Simulation summary

r²SCAN run on Cs2N3Cl (space group I4/mmm, tetragonal) finished: net magnetic moment = 0.00 μB per atom